formula & space group & method & energy of formation [eV/atom] \\
\hline
Ba5InIr4O18 & P1 & r2SCAN meta-GGA & -1.8 \\
rhombohedral Sb$_{14}$Te$_{13}$Se$_8$ & R-3 & r²SCAN+rVV10 & -0.2 \\
sulvanite NbCu$_3$Te$_4$ & P-43m & HSEsol & -0.4 \\
monoclinic BaSe$_2$S & P2$_1$ & r2SCAN meta-GGA & -1.3 \\